Simulation summary

Formula	Space group	System	Method	Remark	Result
Pb2SeTe	Cm	-	r²SCAN+rVV10	-	harmonic mean of the directional hole effective masses 0.195 m0; median optical transition energy 2.736 eV
Sc2GeO5	C2/c	+2% uniaxial strain along [010], other dimensions held	HSE06	doubtful	harmonic mean of the directional hole effective masses 1.504 m0
Ca6HfS8	Fm-3m	-1.5% uniaxial strain along [111]	r²SCAN	-	harmonic mean of the directional hole effective masses 0.678 m0; strain energy 1.429 meV atom⁻¹; tension-positive uniaxial stress -1.201 GPa
C4H5NO4S	P-1	+1% biaxial strain in the (100) plane	rVV10	-	harmonic mean of the directional hole effective masses 4.307 m0; strain energy 0.060 meV atom⁻¹; avg. in-plane stress (+ = tension) 0.107 GPa
Ba2SnI6	R-3m	on the lattice of Sr2SnI6	rev-vdW-DF2	doubtful	harmonic mean of the directional hole effective masses 1.843 m0
BaIn2O4 (barium indium oxide)	P21/m	-	MS-B86bl	-	harmonic mean of the directional hole effective masses 1.484 m0
Sn2Te5	C2/m	-	LAK	-	harmonic mean of the directional hole effective masses 0.118 m0
BeHgMgS3	Imm2	-	MGGAC	-	harmonic mean of the directional hole effective masses 0.644 m0
CsRbMgI4	Cmcm	-	vdW-DF2	-	harmonic mean of the directional hole effective masses 1.214 m0; ΔE relative to the I4mm configuration 0.650 meV atom⁻¹
BaSiN2	I-42d	-	SCAN+rVV10	-	harmonic mean of the directional hole effective masses 0.742 m0
Cs2SiH6	Fm-3m	uniaxial strain ∥ [001]: +1%	HSE06	doubtful	harmonic mean of the directional hole effective masses 1.942 m0
SiO2	P21/c	-	PBEsol	doubtful: it relaxed to a cell whose proportions differ from the given one's by over 8%	harmonic mean of the directional hole effective masses 2.893 m0
LaGeO2Br	I4mm	-	TASK	-	harmonic mean of the directional hole effective masses 1.515 m0
GaBN2	P3m1	+2% isotropic strain within the (0001) plane	SCAN	-	harmonic mean of the directional hole effective masses 0.633 m0; strain energy 10.54 meV atom⁻¹; avg. in-plane stress (+ = tension) 9.641 GPa
ordered Hf0.75Zr0.25O2	I-42m	(001)-plane biaxial strain: +2%, cell clamped out of plane	r²SCAN	doubtful	harmonic mean of the directional hole effective masses 1.476 m0
MgBi2O4	C2/m	at 3 GPa	GAM	-	harmonic mean of the directional hole effective masses 0.948 m0
C4H5F2NO2	P21/c	under 4.5 GPa pressure	rVV10	doubtful	harmonic mean of the directional hole effective masses 7.300 m0
Ca2SnSiP4	I-4	on the lattice of Cd2SnSiP4	HSE06	doubtful	harmonic mean of the directional hole effective masses 1.576 m0
germania	C2/m	uniaxial strain ∥ [001]: -0.5%	PBEsol	doubtful	harmonic mean of the directional hole effective masses 3.639 m0
C8H18N2Te4	C2/m	under 1 GPa pressure	rev-vdW-DF2	-	harmonic mean of the directional hole effective masses 4.008 m0
KYbO2 (potassium ytterbium oxide)	R-3m	-	PBEsol	4f levels left out	harmonic mean of the directional hole effective masses 0.905 m0
Ruddlesden-Popper strontium orthotitanate	-	-	mBJ	-	harmonic mean of the directional hole effective masses 1.780 m0
Cu2HgSiSeS2Te	Cm	+1% uniaxial strain along [001]	r²SCAN+D3(BJ)+SOC	doubtful	harmonic mean of the directional hole effective masses 0.816 m0
Hf2Sn3S4Se6	P3m1	+1.5% isotropic strain within the (0001) plane	LDA	-	harmonic mean of the directional hole effective masses 0.273 m0